Calculated properties

- 4H-SiC in P63mc, S on C's site next to a vacancy of Si, on the hexagonal site of C and the quasi-cubic site of Si, net spin 2 μB at charge 0 and 1 μB at charge -1: DD-r²SCAN (remark: the spin is unsure; such barriers missed their lab check, and real ones can be far lower) Marcus barrier for conduction-band electron capture by the 0 charge state 0.81 eV, Marcus hole-capture barrier, q = -1 1.77 eV